First-principles data

Crystal  System  Theory  Shortest bond from adsorbate Cl to surface Zr [Å]  Shortest bond from adsorbate Al to surface O [Å]  d_min(H···Cl) for O-H···Cl hydrogen bonds donated by the surface [Å]  Largest Al-Cl bond length change upon adsorption [Å]
AlCl3 adsorbed on hydroxylated monoclinic ZrO2(001) with 7.5 × 10¹⁴ bridging OH per cm²  molecularly adsorbed at 0.93 per nm²  r²SCAN+rVV10  2.67  1.90  2.24  0.367